compound  method  remark  result
cubic C(100)/ZnAl<sub>2</sub>S<sub>4</sub>(100) heterostructure  r²SCAN+rVV10 with HSE06 band edges  -  band offset VBM(C) − VBM(ZnAl<sub>2</sub>S<sub>4</sub>) 0.801 eV; band offset CBM(C) − CBM(ZnAl<sub>2</sub>S<sub>4</sub>) 2.69 eV
BaAgSb(0001)/GaAs(111)A heterostructure, coincidence cell 2  r²SCAN+rVV10 with HSE06 band edges  -  band offset VBM(BaAgSb) − VBM(GaAs) 0.678 eV; band offset CBM(BaAgSb) − CBM(GaAs) -0.273 eV
PbSe(100)/InP(100) heterostructure, coincidence cell 2  r²SCAN+rVV10 with HSE06 band edges  -  band offset VBM(PbSe) − VBM(InP) 0.540 eV; band offset CBM(PbSe) − CBM(InP) -0.531 eV
CdCl<sub>2</sub>(0001)/AlGa<sub>3</sub>N<sub>4</sub>(010) [wurtzite (11-20)] heterostructure  r²SCAN+rVV10 with HSE06 band edges  -  band offset VBM(CdCl<sub>2</sub>) − VBM(AlGa<sub>3</sub>N<sub>4</sub>) -2.32 eV; band offset CBM(CdCl<sub>2</sub>) − CBM(AlGa<sub>3</sub>N<sub>4</sub>) -1.19 eV
cubic C(110)/LuNiSb(110) heterostructure  r²SCAN+rVV10 with HSE06 band edges  -  band offset VBM(C) − VBM(LuNiSb) -1.17 eV; band offset CBM(C) − CBM(LuNiSb) 3.79 eV
ThCl<sub>4</sub>(001)/monoclinic Ga<sub>2</sub>O<sub>3</sub>(100) heterostructure  r²SCAN+rVV10 with HSE06 band edges  -  band offset VBM(ThCl<sub>4</sub>) − VBM(Ga<sub>2</sub>O<sub>3</sub>) 0.189 eV; band offset CBM(ThCl<sub>4</sub>) − CBM(Ga<sub>2</sub>O<sub>3</sub>) 1.10 eV
Fm-3m MgSe(100) on P31c Ge3N4(10-10)  r²SCAN+rVV10 with HSE06 band edges  -  band offset VBM(MgSe) − VBM(Ge<sub>3</sub>N<sub>4</sub>) 0.207 eV; band offset CBM(MgSe) − CBM(Ge<sub>3</sub>N<sub>4</sub>) -1.08 eV
GdScO<sub>3</sub>(001)/ScF<sub>3</sub>(110) heterostructure  r²SCAN+rVV10 with HSE06 band edges  4f levels left out  band offset VBM(GdScO<sub>3</sub>) − VBM(ScF<sub>3</sub>) 3.40 eV; band offset CBM(GdScO<sub>3</sub>) − CBM(ScF<sub>3</sub>) 0.894 eV
PbS(110)/Bi<sub>2</sub>Al<sub>4</sub>O<sub>9</sub>(100) heterostructure  r²SCAN+rVV10 with HSE06 band edges  -  band offset VBM(PbS) − VBM(Bi<sub>2</sub>Al<sub>4</sub>O<sub>9</sub>) 2.66 eV; band offset CBM(PbS) − CBM(Bi<sub>2</sub>Al<sub>4</sub>O<sub>9</sub>) -0.759 eV
Fm-3m SrS(100) on F-43m SiC(110)  r²SCAN+rVV10 with HSE06 band edges  -  band offset VBM(SrS) − VBM(SiC) -0.578 eV; band offset CBM(SrS) − CBM(SiC) 0.615 eV
Sr<sub>2</sub>ZnN<sub>2</sub>(001)/Ge(110) heterostructure, coincidence cell 2  r²SCAN+rVV10 with HSE06 band edges  -  band offset VBM(Sr<sub>2</sub>ZnN<sub>2</sub>) − VBM(Ge) -0.459 eV; band offset CBM(Sr<sub>2</sub>ZnN<sub>2</sub>) − CBM(Ge) 0.491 eV
ZrGeO<sub>4</sub>(001)/rhombohedral Ga<sub>2</sub>O<sub>3</sub>(10-11) heterostructure  r²SCAN+rVV10 with HSE06 band edges  -  band offset VBM(ZrGeO<sub>4</sub>) − VBM(Ga<sub>2</sub>O<sub>3</sub>) -0.333 eV; band offset CBM(ZrGeO<sub>4</sub>) − CBM(Ga<sub>2</sub>O<sub>3</sub>) 0.855 eV
cubic HfO<sub>2</sub>(110)/RbCl(100) heterostructure  r²SCAN+rVV10 with HSE06 band edges  -  band offset VBM(HfO<sub>2</sub>) − VBM(RbCl) 0.878 eV; band offset CBM(HfO<sub>2</sub>) − CBM(RbCl) 0.0182 eV
hexagonal MoTe<sub>2</sub>(0001)/Ba<sub>2</sub>ZnN<sub>2</sub>(001) heterostructure  r²SCAN+rVV10 with HSE06 band edges  -  band offset VBM(MoTe<sub>2</sub>) − VBM(Ba<sub>2</sub>ZnN<sub>2</sub>) -0.471 eV; band offset CBM(MoTe<sub>2</sub>) − CBM(Ba<sub>2</sub>ZnN<sub>2</sub>) -0.446 eV
Na<sub>3</sub>As(10-10)/ScAlO<sub>3</sub>(110) heterostructure  r²SCAN+rVV10 with HSE06 band edges  -  band offset VBM(Na<sub>3</sub>As) − VBM(ScAlO<sub>3</sub>) 3.83 eV; band offset CBM(Na<sub>3</sub>As) − CBM(ScAlO<sub>3</sub>) -1.99 eV
Si<sub>3</sub>Ge(112) [diamond structure (110)]/KLaTe<sub>2</sub>(10-14) heterostructure  r²SCAN+rVV10 with HSE06 band edges  -  band offset VBM(Si<sub>3</sub>Ge) − VBM(KLaTe<sub>2</sub>) 1.03 eV; band offset CBM(Si<sub>3</sub>Ge) − CBM(KLaTe<sub>2</sub>) -0.101 eV